formula	theory	remark	reaction energy (each species adsorbed separately) [eV]
elementary step RhCl(PF3)* → Rh(PF3)* + Cl* at the Al/Rh-terminated (110) surface of RhAl	optB88-vdW//rev-vdW-DF2	this method puts whole depositions too far uphill	0.15